## hydroxylated m-HfO2(-111) surface with 2.3 nm⁻² terminal and 2.3 nm⁻² bridging OH, reaction O-H* + GaMe3 → O-GaMe2* + CH4 (first ligand exchange), 1.31 nm² cell
HSE06-D3(BJ)//r2SCAN+rVV10 results
computed thin-slab band gap including surface states before the reaction: 5.93 eV
E_HOMO (slab, vs. vacuum, before reaction): -7.75 eV
pre-reaction slab LUMO (vs. vacuum): -1.82 eV

## amorphous SiO2 surface carrying 4.1 × 10¹⁴ OH/cm², band of the antisymmetric C-H stretch of CH2 bonded to two C (one mode per cell) at the reacting site before the step O-H* + O-Ru(EtCp)* → (O)2Ru* + EtCpH (earlier: Ru(EtCp)(dmpd) binds at O-H and loses dmpd as Hdmpd; dmpd = 2,4-dimethylpentadienyl), 1.5 nm² cell
r2SCAN+rVV10 results
remark: not checked against measurements; one small patch, and a learned potential made the glass
infrared intensity I⊥ (per cell, field perpendicular to the surface plane): 0.7 km/mol